Simulation summary

Calculations on 6H-carborundum [P63mc] (starting from P63mc structure 2) with PET-OMAD-S (machine-learned potential) yield an E − E(R3m) of -0.22 meV per atom.